{"formula": "BaCa2LaIr", "sg": "P4/mmm", "xc": "r²SCAN", "interstitial electron count per f.u.": 0.10}
{"formula": "Ba4SrCa2", "sg": "R-3m", "xc": "r²SCAN", "interstitial electron count per f.u.": 0.14}
{"formula": "Ca8SnN2", "sg": "Immm", "xc": "r2SCAN+rVV10", "interstitial electron count per f.u.": 1.91}
{"formula": "Y4ZnAl", "sg": "P4/mmm", "xc": "r²SCAN", "interstitial electron count per f.u.": 0.26}